Computed values

[DFT (PBEsol)] CoPdNi, (11-20) surface slab, ~8 Å thick: electron work function = 4.64 eV